Calculated properties

compound & symmetry & system & theory & remark & surface energy [J/m^2] \\
\hline
WMoAl2 & P4mm & (110) surface, 6.8 Å film & r²SCAN+rVV10 & doubtful: it includes the strain energy of another functional's geometry & 2.29 \\
LaPb & I41/amd, tetragonal & (001) face, 11.0 Å film & r²SCAN+SOC & doubtful: it includes the strain energy of another functional's geometry & 0.52 \\
Y2HfRh2 & P4/mbm, tetragonal & (100) face, 6.9 Å film & MACE-MPA-0 (machine-learned potential) & - & 1.40 \\
VRhNiZn & P4mm, tetragonal & (110) face, 3.8 Å film & hybrid DFT (HSE06) & doubtful: it includes the strain energy of another functional's geometry & 2.00 \\
GaI2 (gallium(II) iodide) & C2, monoclinic & (100) face, 20.6 Å film & DFT (r2SCAN) & - & 0.06 \\
RbLiRhF6 & P312, trigonal & (11-20) face, 10.5 Å film & DFT-PBEsol & - & 0.75 \\
Ag8Sb & I4/mmm, tetragonal & (100) face, 13.0 Å film & PET-OMat-S (machine-learned potential) & - & 0.79 \\
CaZn2GaAl & Imm2, orthorhombic & (100) face, 12.2 Å film & hybrid DFT (HSE06) & doubtful: it includes the strain energy of another functional's geometry & 1.08 \\